Calculated properties

Formula  Space group  Method  Result
orthorhombic CoF₂ (cobalt fluoride)  Pbcn  r2SCAN+U  electron DOS effective mass 19 m0; CB effective density of states at 300 K 2e+21 per cm³; energy offset of the next same-spin conduction band 0.00 eV; effective mass of holes 7.0 m0; hole DOS effective mass 9.3 m0; 300 K effective density of valence-band states NV 7.1e+20 per cm³
tetragonal Ti₃TcZn₂  P4/mmm  DFT (r2SCAN)  EFG tensor eigenvalue Vzz for Tc 5.00 ×10²¹ V/m²; EFG asymmetry parameter η at the Tc site 0.10; modulus of the technetium nuclear quadrupole coupling e²Qq/h 15.6 MHz; highest Tc NQR frequency 2.60 MHz; EFG tensor eigenvalue Vzz for Zn -0.56 ×10²¹ V/m²; EFG asymmetry parameter η at the Zn site 0.88
monoclinic KLiFeBr₅  C2/c  r2SCAN+U+rVV10  magnetic moment 0.00 μB per atom
RbLiY2O4  Cmcm  hybrid DFT (HSE06)  calculated minimum direct band gap 5.20 eV; calculated Eg^SOC 5.15 eV
monoclinic Hg₃UTe₂Cl₆  P2₁/c  r2SCAN+rVV10  μ_U 1.88 μB
Cs10Te4Se  I4/m  hybrid DFT (HSE06)  calculated energy band gap 2.64 eV
tetragonal CrRu₃Si₂  P4/mmm  DFT (r2SCAN)  optical dielectric constant (real part, 633 nm) 8.0; imaginary dielectric function ε2(633 nm) 27
trigonal AsTeCl  P3m1  r2SCAN+rVV10  VB1–VB2 splitting 0.93 eV